First-principles data

- Cu$_{2}$GeO$_{3}$ in Cc, vanadium dopant on a germanium site: the study of a defect (r²SCAN, against HSE06's band edges) defect's formation energy in mid-gap, under the growth that favours it -0.28 eV, defect's formation energy in mid-gap on its cheapest site, under the growth that favours it -0.28 eV
- wurtzite ZnSe in P63mc, Cu on Zn's site: the study of a defect (r²SCAN, against HSE06's band edges, with one trapped carrier's self-interaction removed) defect's formation energy in mid-gap, under the growth that favours it 0.13 eV
- Ag$_{2}$CdSiSe$_{2}$S$_{2}$ in C2, phosphorus dopant on a sulfur site (PS): the study of a defect (r²SCAN, against HSE06's band edges) defect's formation energy in mid-gap, under the growth that favours it 0.98 eV
- K4BaTa6Si4O26 in Amm2, Ce on Ta's site: the study of a defect (r²SCAN, against HSE06's band edges, with one trapped carrier's self-interaction removed) defect's formation energy in mid-gap, under the growth that favours it 1.37 eV
- K$_{6}$CdO$_{4}$ in P6$_{3}$mc, nitrogen dopant on an oxygen site (NO): the study of a defect (r²SCAN+rVV10, against HSE06's band edges) defect's formation energy in mid-gap, under the growth that favours it 2.64 eV
- Ge, substitutional iridium (IrGe): the study of a defect (r²SCAN, against HSE06's band edges) defect's formation energy in mid-gap, under the growth that favours it 1.47 eV
- KPrF$_{4}$ in Pnma, hydrogen interstitial (H$_\text{i}$): the study of a defect (r²SCAN+rVV10, against HSE06's band edges) defect's formation energy in mid-gap, under the growth that favours it 1.35 eV
- ZrSe2 in P-3m1, interstitial F: the study of a defect (r²SCAN+rVV10, against HSE06's band edges) defect's formation energy in mid-gap, under the growth that favours it 1.74 eV, interstitial's formation energy in mid-gap, from its element -2.32 eV
- Mg2GeS4 in Pnma, Co on Ge's site: the study of a defect (r²SCAN, against HSE06's band edges) defect's formation energy in mid-gap, under the growth that favours it 1.52 eV, defect's formation energy in mid-gap on its cheapest site, under the growth that favours it 1.52 eV
- Be2Si2AsP3 in C2, Fe on Si's site: the study of a defect (r²SCAN, against HSE06's band edges) defect's formation energy in mid-gap, under the growth that favours it 1.79 eV, defect's formation energy in mid-gap on its cheapest site, under the growth that favours it 1.79 eV
- Ba3ScBi3 in Cmce, Be on Sc's site: the study of a defect (r²SCAN+rVV10, against HSE06's band edges, with one trapped carrier's self-interaction removed) defect's formation energy in mid-gap, under the growth that favours it 1.04 eV
- beta-Ga$_{2}$O$_{3}$, silver dopant on a gallium site (AgGa): the study of a defect (r²SCAN, against HSE06's band edges) defect's formation energy in mid-gap, under the growth that favours it 2.59 eV
- alpha-quartz SiO$_{2}$, phosphorus dopant on a silicon site (PSi): the study of a defect (r²SCAN, against HSE06's band edges) defect's formation energy in mid-gap, under the growth that favours it 0.21 eV
- Ca$_{3}$Sn$_{2}$O$_{7}$ in Cmc2$_{1}$, antimony dopant on a tin site (SbSn): the study of a defect (r²SCAN, against HSE06's band edges, with one trapped carrier's self-interaction removed) defect's formation energy in mid-gap, under the growth that favours it -1.02 eV
- Ca$_{3}$Ga$_{2}$Ge$_{3}$O$_{12}$ in Ia-3d, fluorine interstitial (F$_\text{i}$): the study of a defect (r²SCAN, against HSE06's band edges) defect's formation energy in mid-gap, under the growth that favours it 3.07 eV, mid-gap cost of interstitial F from its element -0.08 eV
- Ba$_{5}$Sc$_{6}$O$_{14}$ in Cmc2$_{1}$, hydrogen interstitial (H$_\text{i}$): the study of a defect (r²SCAN, against HSE06's band edges) defect's formation energy in mid-gap, under the growth that favours it 0.52 eV
- 2H-SiC in P6$_{3}$mc, palladium dopant on a silicon site (PdSi): the study of a defect (r²SCAN, against HSE06's band edges) defect's formation energy in mid-gap, under the growth that favours it 5.67 eV
- AlS in R3m, iron interstitial (Fe$_\text{i}$): the study of a defect (r²SCAN+rVV10, against HSE06's band edges) defect's formation energy in mid-gap, under the growth that favours it 2.03 eV, interstitial's formation energy in mid-gap, from its element 1.12 eV
- hexagonal ZnS, lithium interstitial (Li$_\text{i}$): the study of a defect (r²SCAN, against HSE06's band edges) defect's formation energy in mid-gap, under the growth that favours it 0.58 eV, interstitial's formation energy in mid-gap, from its element -0.70 eV
- CsTlF$_{4}$ in Pbcm, mercury dopant on a thallium site (HgTl): the study of a defect (r²SCAN, against HSE06's band edges, with one trapped carrier's self-interaction removed) defect's formation energy in mid-gap, under the growth that favours it 0.21 eV
- Ge$_{2}$SiSe$_{6}$ in C2/c, gallium dopant on a germanium site (GaGe): the study of a defect (r²SCAN+rVV10, against HSE06's band edges, with one trapped carrier's self-interaction removed) defect's formation energy in mid-gap, under the growth that favours it 0.12 eV
- GeSe$_{2}$ in Fdd2, indium dopant on a germanium site (InGe): the study of a defect (r²SCAN+rVV10, against HSE06's band edges, with one trapped carrier's self-interaction removed) defect's formation energy in mid-gap, under the growth that favours it 0.49 eV
- NaGaBr$_{4}$ in Pnma, hydrogen interstitial (H$_\text{i}$): the study of a defect (r²SCAN+rVV10, against HSE06's band edges) defect's formation energy in mid-gap, under the growth that favours it 2.00 eV
- MgGeTeO$_{6}$ in P-31c, oxygen monovacancy (VO): the study of a defect (r²SCAN, against HSE06's band edges) defect's formation energy in mid-gap, under the growth that favours it 2.25 eV
- ordered BeSn$_{0.5}$Ge$_{0.5}$As$_{2}$ in I-4, indium dopant on a tin site (InSn): the study of a defect (r²SCAN, against HSE06's band edges) defect's formation energy in mid-gap, under the growth that favours it -0.04 eV, defect's formation energy in mid-gap on its cheapest site, under the growth that favours it -0.04 eV
- AgHgPO$_{4}$ in Fdd2, copper dopant on a mercury site (CuHg): the study of a defect (r²SCAN, against HSE06's band edges) defect's formation energy in mid-gap, under the growth that favours it 0.50 eV
- Ba$_{2}$Ta$_{2}$O$_{7}$ in Cmcm, scandium dopant on a tantalum site (ScTa): the study of a defect (r²SCAN, against HSE06's band edges) defect's formation energy in mid-gap, under the growth that favours it 2.11 eV
- Ag2CdGeS4 in Pna21, Ga on Ge's site: the study of a defect (r²SCAN, against HSE06's band edges) defect's formation energy in mid-gap, under the growth that favours it 0.36 eV
- AgCuInGaTe$_{4}$ in I-4, beryllium interstitial (Be$_\text{i}$): the study of a defect (r²SCAN+rVV10, against HSE06's band edges) defect's formation energy in mid-gap, under the growth that favours it 2.50 eV, interstitial's formation energy in mid-gap, from its element 2.00 eV
- As$_{4}$Se$_{3}$ in Pnma, gallium dopant on an arsenic site (GaAs): the study of a defect (r²SCAN+rVV10, against HSE06's band edges) defect's formation energy in mid-gap, under the growth that favours it 1.38 eV
- triclinic BiTaO$_{4}$, silver interstitial (Ag$_\text{i}$): the study of a defect (r²SCAN, against HSE06's band edges) defect's formation energy in mid-gap, under the growth that favours it 2.35 eV, interstitial's formation energy in mid-gap, from its element 2.35 eV
- PdGe64 in R-3m, interstitial Li: the study of a defect (r²SCAN, against HSE06's band edges) defect's formation energy in mid-gap, under the growth that favours it 0.69 eV, interstitial's formation energy in mid-gap, from its element -0.08 eV